## short-circuited Rh(111)/Hf0.5Zr0.5O2(111)/Rh(111) capacitor with the film in the ferroelectric Pca2_1 phase, 6 cation planes thick, ordered alloy, fcc Rh strained to fit the film, abrupt single-domain model, polarization counted from cubic fluorite, with 1/2 O removed and 1/2 N added for each outermost cation at its top interface, polarized away from the top interface, at the interface that the polarization points toward
r²SCAN+rVV10 results
remark: not checked against measurements
density of atomic contacts across the interface between film-side Hf and electrode-side Rh: 13.3 per nm²
shortest distance from a film hafnium atom to an electrode rhodium atom: 2.88 Å
average Hf–Rh contact length (Hf in the film, Rh in the electrode): 3.23 Å